Computed values

When Zr2SnPtSe8 (space group P3m1) is calculated with r2SCAN+D3(BJ), the E_f is -1.0 eV/atom.
We ran SCAN on BaCdO2 (space group R-3m) (remark: doubtful: it includes the strain energy of another functional's geometry) and found that its E_f is -2.0 eV/atom.
We ran DFT-LDA on YZn2GaAl (space group Imm2) and found that its E_f is -0.5 eV/atom.
In the lab, ZnSiO3 (phase not stated) shows a formation enthalpy of -1260 kJ/mol (298 K). When ZnSiO3 (space group Ibam) is calculated with DFT-LDA (remark: doubtful: it includes the strain energy of another functional's geometry), the E_f is -2.5 eV/atom.
We ran MS2 on ordered Cd0.25Hg0.75Te0.5Se0.5 (space group C2) (remark: doubtful: it includes the strain energy of another functional's geometry) and found that its E_f is -0.2 eV/atom.
We ran SevenNet-l3i5+D3(BJ) (machine-learned potential) on ordered Al0.5Ga0.5OCl (space group Pmm2) and found that its E_f is -2.0 eV/atom.
When BiAlO2S (space group P4mm) is calculated with RPA@r2SCAN, the E_f is -1.9 eV/atom.
When Na2AgBr3 (space group Immm) is calculated with r2SCAN meta-GGA, the E_f is -1.4 eV/atom.
We ran MACE-MPA-0 (machine-learned potential) on NiAs-type beryllium telluride (space group P6_3/mmc) and found that its E_f is 0.1 eV/atom.
When Hf2AlN (space group R-3m) is calculated with SevenNet-0 (machine-learned potential), the E_f is -1.1 eV/atom.
We ran HSE06 hybrid DFT on NaGaH (space group R-3m) (remark: doubtful: it includes the strain energy of another functional's geometry) and found that its E_f is -0.2 eV/atom.
We ran HSE06 hybrid DFT on Cd2GeS4 (space group I-42m) (remark: doubtful: it includes the strain energy of another functional's geometry) and found that its E_f is -0.6 eV/atom.